Simulation summary

ordered In0.8Al0.2N [Cm, monoclinic], (010) face, 5.1 Å film
functional: PBEsol
ionization energy: 5.12 eV

Mg4HfZrTi2O12 [R3]
functional: PBEsol
electron effective mass: 4.12 electron masses

SnHgAg2SSe3 [Cm, monoclinic], In incorporated on the Hg sublattice, 1 in 4
functional: r²SCAN
substitution energy: -0.57 eV

AgScKFrCl6 [F-43m, cubic]
functional: MS1
hole mass (harmonic mean over directions): 1.038 m_e

L12 Pd3Ti, Pt incorporated on the Pd sublattice, 8.33% Pt
functional: optB88-vdW
density of states within about 0.4 eV of the Fermi level: 0.908 states/eV per atom

CaAsP [Pm, monoclinic]
functional: RPA@r²SCAN
remark: doubtful: the cells may differ in a second way, such as a distortion that only some of them made, so their differences needn't come from the stated change
energy of mixing from CaAs2 and CaP2 in the P21/m structure: 21.3 meV/atom

Si3Ge2C [Cmc21, orthorhombic]
functional: PBEsol
transverse speed of sound in a polycrystal: 4.392 km/s
elastic Debye temperature: 565.1 K

Ni2Pd2PtFe5 [P4mm, tetragonal]
functional: MACE-MPA-0 (machine-learned potential)
bulk modulus: 177 GPa

ordered Mg0.2Cd0.8S [I-4m2, tetragonal]
functional: PBEsol
lattice constant a: 4.101 Å
lattice constant c: 28.84 Å

WTiSiC3 [P3m1]
functional: HSE06
density of states within about 0.2 eV of the Fermi level: 0.294 states/eV per atom

ordered Hf0.125Zr0.25Ti0.625N [R3m, rhombohedral]
functional: rSCAN
density of states within about 0.4 eV of the Fermi level: 0.393 states/eV per atom

Sn2Pd3Ag3 [Pmm2, orthorhombic]
functional: HSE06
density of states within about 0.4 eV of the Fermi level: 0.313 states/eV per atom